First-principles data

DD-PBE0 on HSE06 geometries gives the vacancy–Fe complex (V_Ga–Fe_Ga) in wurtzite GaN (charge -2, spin 3, about C1 symmetry, nucleus: Ga with 4 N at 1.90 to 1.96 Å, 3.17 Å from the atom with the most spin) an e²qQ/h for ⁶⁹Ga of -16.6 MHz and a Voronoi spin population of the atom of 0.006 electrons. scalar-relativistic Hartree-Fock gives a free pair of neutral magnesium and bromine atoms (pair energy minus the sum of the isolated-atom energies, lowest state found) (remark: not checked against measurements) an interaction energy at a separation of 0.2 Å of 8048.9 eV, an interaction energy at a separation of 0.25 Å of 5056.0 eV, an interaction energy at a separation of 0.3 Å of 3311.1 eV, an interaction energy at a separation of 0.35 Å of 2248.0 eV, an interaction energy at a separation of 0.4 Å of 1584.9 eV and an interaction energy at a separation of 0.45 Å of 1158.6 eV.